Computed values

At the r²SCAN level, MnAlSi (I4mm) shows a rigidity modulus of 154 GPa, a Young's modulus of elasticity of 363 GPa, a Poisson's ratio of 0.18, a ρ of 5.13 g cm⁻³, a bulk modulus of elasticity of 188 GPa and an AU of 0.50.
According to r²SCAN, Sc3Ni4Ge4 (Immm) has a first-neighbor distance r(Ni–Ge) of 2.28 Å, a first-neighbor distance r(Sc–Ge) of 2.85 Å and a first-neighbor distance r(Sc–Ni) of 2.89 Å.